compound, space group, case, functional, remark, result
a-Nb2O5, -, "one Ar atom, single-cell bottleneck in a ring containing 6 niobium and 6 oxygen atoms, center-to-nearest-atom distance 1.82 Å in the pristine glass, closest approach 2.63 Å between Ar and O", r²SCAN+rVV10, "a learned potential made the glass; bonds of the glass change; the top is approximate, as no saddle converged", "hopping distance for the barrier crossing 5.3 Å; maximum displacement of any glass atom between the initial and final states of the hop 0.5 Å; barrier height of that single hop above the higher of its two minima, at coarser numerical settings 1.47 eV; energy barrier for that single jump from its lower-energy side at coarser settings 1.72 eV"
clean copper (111) surface, -, "reaction Hf(NO3)4 → HfN4O12* (with its ring open) at a full inhibitor layer of acetic acid (bound by AcOH → C2H3O2* + ½ H2; 6.7 per nm²), surface cell area 1.48 nm²", rev-vdW-DF2//r²SCAN+rVV10, "not checked against measurements; the inhibitors move aside, over an unknown barrier", energy change of reaction from isolated reactants to adsorbed products -0.65 eV
Si-doped polar orthorhombic (Pca2_1) Hf0.5Zr0.5O2 with Si on 6.25% of the cation sites and uncompensated vacancies on 3.12% of the O sites, -, "fully relaxed (zero stress), one Hf15Zr15Si2O62 SQS realization, single ferroelectric domain, Voigt axes 1 ∥ long lattice vector and 3 ∥ P counted from fluorite", r²SCAN+rVV10, the polar phase is strongly distorted; functionals disagree widely, piezoelectric tensor component e33 at fixed internal coordinates 0.51 C/m²; ion-relaxation contribution to e33 -1.98 C/m²
diamond cubic Si, Fd-3m, "vacancy of Si, net spin 1 μB at charge -1 and 0 μB at charge -2", DFT-r2SCAN, "the spin is unsure; a lower electronic state was found; one vibration describes it poorly; such barriers missed their lab check, and real ones can be far lower", "electron capture barrier Eb (classical, CCD, initial charge state q = -1) 0.10 eV"
Br_Se in free-standing monolayer 1T-HfSe2, -, -, rev-vdW-DF2, depends on the cell's size; not checked against measurements, E_form of the neutral defect relative to elemental solid Br and solid Se -0.07 eV
clean (0001) surface of rhenium, -, "etch step CH3Cl(g) → CH3 (on 3 Re) + Cl (on 3 Re) (CH3Cl breaking its C-Cl bond), 1.05 nm² supercell", RPBE//r²SCAN+rVV10, not checked against measurements; its electronic state is in doubt, "intrinsic barrier from the adsorbed state 0.50 eV; relative energy of the transition state, with the separated reactants as zero 0.55 eV; activation barrier in the reverse direction 2.16 eV; effective activation energy Ea,eff (largest uphill climb from any state to a later one) 0.55 eV"
ZnO (zinc monoxide), -, B at an interstitial site (B_i), r²SCAN with HSE06 band edges, a lower state may be missing; a further charge may be stable, q_max (stable charge states) 3 e; lowest stable charge state 2 e
Mo-on-Mo(110) thermal ALD with bis(η5-cyclopentadienyl)dihydridomolybdenum dosed before CH3OH in each cycle, -, "doses: 10 Pa for 2 s then 100 Pa for 10 s, with 5 s purges", a mean-field microkinetic model on r²SCAN+rVV10//rev-vdW-DF2 (worse than guessing on published processes), "this model missed its lab check; the model has no sink for the precursor's carbon, so any that stays limits growth; no growth of Mo, with solid C favoured; that may be false, as this functional puts deposition too far uphill", net Mo loading per cycle at T = 100 °C 0.00 atoms/nm²; net Mo loading per cycle at T = 200 °C 0.00 atoms/nm²; net Mo loading per cycle at T = 300 °C 0.00 atoms/nm²; net Mo loading per cycle at T = 400 °C 0.00 atoms/nm²
α-cristobalite SiO2(101) surface with a single-silanol density of 4.9 nm⁻², -, "reaction O-SiCl3* + H2O + H2O → O-SiCl2(OH)* + HCl + H2O (co-reactant's ligand exchange; following O-H* + SiCl4 → O-SiCl3* + HCl; the grafted Si is bonded to one O of the surface), 1.63 nm² supercell", r²SCAN+rVV10, -, "zero-point vibrational energy (ZPVE) correction to the barrier height, measured from the adsorbed state -0.06 eV; change in the transition-state energy on including ZPE, versus separated reactants 0.18 eV; zero-point correction to the co-adsorption energy of both molecules before reaction 0.24 eV; ZPE contribution to the overall reaction energy, with reactants and products both at infinite separation -0.05 eV"
O vacancy occupied by a single H atom in amorphous In-Ga-Zn-O (In:Ga:Zn = 2:3:1), -, "-1 charge state, H–Zn bond lengths 1.64 Å and 1.66 Å, shortest H···O distance 2.48 Å", DFT-r2SCAN, a learned potential made the glass; this method's wavenumbers just missed their lab check, "highest hydrogen mode frequency, harmonic 1531 cm-1; net charge on H by Bader partitioning -0.45 e"
low-density amorphous structure of InGaZnO4 at 5.53 grams per cubic centimetre, -, "O atom (bonded to 3 In and 1 Zn; 3.91 Å from the defect) at an O vacancy holding one H (charge +1; as H on metal; the missing O was bonded to 4 In; nearest metals In at 2.2 Å, In at 2.3 Å, In at 2.5 Å, In at 2.5 Å and Ga at 3.5 Å)", DFT-r2SCAN, "not checked against measurements; a learned potential made the glass; without the cell's charged background, about 0.2 eV higher per unit of positive charge; with the core hole its sign may differ", "initial-state ΔBE(O 1s) vs. the O mean in the defect-free film 0.17 eV; ΔEB(O 1s, initial state) with respect to the same site in the defect-free cell 0.01 eV"
gas-phase reaction SiH3OC(CF3)(CHC(CF3)(O)) → SiHOC(CF3)(CHC(CF3)(O)) + H2, -, -, optB88-vdW//PBE0-D3(BJ), not checked against measurements; a ground state's spin is unsure, molar reaction enthalpy at 298 K 94.2 kJ mol⁻¹
LiSr2Ge3, "Fmmm, no. 69", "r²SCAN geometry, a < b < c setting", DFT-HSE06, -, ballistic conductance per unit area across the (111) plane 0.0859 ×10¹⁵ S/m²
clean TiN(100) surface, -, "ordered monolayer of the phosphonic acid C4H11O3P (R-PO(OH)2 → RPO3H* + ½ H2, R = butyl), 3.74 × 10¹⁴ molecules/cm², 1 per cell", optB88-vdW on rev-vdW-DF2 geometries, this kind of calculation missed its lab check; such changes were mostly too negative; noisy by about 0.05 eV, ΔΦ 0.45 eV
a-Al2O3 with a surface OH coverage of 7.2 per nm², -, "reaction [CH3O3S]* + MoCl5 → Cl* + [CH3O3S]MoCl4 at a full inhibitor layer of methanesulfonic acid (bound by MeSO3H + OH* → CH3SO3* + H2O; 3.6 per nm²), less one molecule per cell,, 1.11 nm² slab cell, gas phase at 10 Pa", transition-state theory on r²SCAN+rVV10, "not checked against measurements; from a constrained structure, not a true saddle; one patch of a glass that a learned potential made; the slab has a lower form; with estimated vibrations", "log10 of the frequency factor for reaction of the adsorbed molecule in s⁻¹ at 400 °C 13.2; log10 k_fwd (k_fwd in s⁻¹, adsorbed reactant) at 400 °C 5.4"
the reaction CH3CH(CH)NC(CH3)NCH(CH)CH3* → CH3CH(C)NC(CH3)NCH(CH)CH3* + H* on Co(0001), -, -, rev-vdW-DF2, not checked against measurements, ΔE of reaction with adsorbates at infinite separation -0.09 eV